First-principles data

According to HSE06 hybrid DFT, Ga2Cu4Pt5Ni (C2/m, #12) (at 12 GPa) has a density of states within about 0.4 eV of the Fermi level of 0.255 states/eV per atom.
At the r2SCAN meta-GGA level, Hf2CN (I4_1/amd, #141) shows a resistivity at 300 K of 11.8 μΩ cm.